First-principles data

| formula | symmetry | system | lab value | method | remark | result |
|---|---|---|---|---|---|---|
| MoN | P63/mmc | +1% uniaxial strain along [0001] | - | DFT (LDA) | - | lowest zone-center optical phonon frequency (negative if imaginary) 117.5 cm^-1 |
| YAuInGa4 | P4/mmm | - | - | hybrid DFT (HSE06) | - | computed band gap 0.00 eV |
| strontium metatantalate (SrTa2O6) | C2/m | - | SrTa2O6 (orthorhombic, Pnma): band gap = 4.4 eV | DFT-PBEsol | - | computed minimum direct band gap 4.140 eV |
| Sr4PbO5 | I4 | - | - | DFT-PBEsol | - | lowest zone-center optical phonon frequency (negative if imaginary) 70.63 cm^-1; mean electronic dielectric constant ε_∞ 4.810; static refractive index n(0) averaged over directions 2.193; Δn (n_e − n_o) 0.088 |
| K3H2F | P-3m1 | - | - | PBEsol+D3(BJ)-ATM | - | formation energy -1.12 eV per atom |
| Pb6SSe5 | C2/m | ε_biax = -0.5% in the (100) plane | - | DFT-PBEsol | - | lowest zone-center optical phonon frequency (negative if imaginary) 42.58 cm^-1 |
| PdMg | R-3m | - | - | HSEsol | - | DOS near E_F (about ±0.4 eV) 0.322 states/eV per atom |
| NiAg2In4 | R-3m | - | - | DFT-PBEsol | - | B_0 72 GPa |
| YSc2In3N6 | P-3m1 | - | - | RS-DDH | - | computed band gap 1.56 eV |
| ZrSn2S2Se4 | P3m1 | - | - | DFT (LDA) | - | mean atomic volume 23.6 Å³ per atom |
| YAlHfN2 | C2/m | - | - | optB86b-vdW | doubtful: it includes the strain energy of another functional's geometry | formation energy -1.39 eV per atom |
| Sc3VO4Cl4 | Fmm2 | - | - | HSE12 | - | computed band gap 4.15 eV |
| VPt3 | Pm-3m | uniaxial strain ∥ [001]: -1.5% | - | HISS | without LO-TO splitting | highest-frequency Γ mode without LO–TO splitting 221 cm^-1 |
| Ba3SiSe3SO | Cm | - | - | MACE-MPA-0 (machine-learned potential) | - | formation energy -1.83 eV per atom |
| K4SeSO6 | P3m1 | ε_biax = -2% in the (0001) plane | - | r2SCAN+D3(BJ) | - | strain energy E_s 3.083 meV atom⁻¹; mean in-plane normal stress in the tension-positive convention -1.394 GPa |
| Cd2PbS2Te | Imm2 | - | - | hybrid DFT (HSE06) | - | volumetric mass density 5.628 g/cm3; mean distance to the closest neighbouring atom 2.655 Å; a-axis lattice constant 4.303 Å; length of lattice vector b 14.86 Å; unit-cell edge length c 5.755 Å; ⟨d⟩ from the Pb site to its 4 NNs 2.989 Å |